DFT results

Calculations on C on As's site in zinc-blende GaAs in F-43m (charge -1) with HSE06 yield a direction-independent on-site spring constant k of carbon of 14.9 eV/Å².
Calculations on the C interstitial in diamond cubic Si (neutral charge state) with PBEsol (remark: rough, as its electronic state depends on the k-points; rough, as it relaxed to another structure than r2SCAN's; that move may be an artifact of one k-point; rough, as its distortion may be an artifact of one k-point) yield a smallest eigenvalue of the on-site force-constant matrix of C of 2.5 eV/Å², an on-site force constant of C along the intermediate principal axis of 24.6 eV/Å² and a C self-force constant along the stiffest principal axis of 30.6 eV/Å².
With HSE06, we obtain for a substitutional C impurity at the Ge site in zincblende Ge0.5Si0.5 in F-43m (ordered cell, neutral defect) a direction-independent on-site spring constant k of carbon of 13.5 eV/Å².
Calculations on a substitutional C impurity at the Ga site in corundum-type Ga2O3 (defect charge +1, C relaxes away from the ideal site) with PBEsol yield a smallest eigenvalue of the on-site force-constant matrix of C of 20.8 eV/Å², an on-site force constant of C along the intermediate principal axis of 63.1 eV/Å² and a C self-force constant along the stiffest principal axis of 63.1 eV/Å².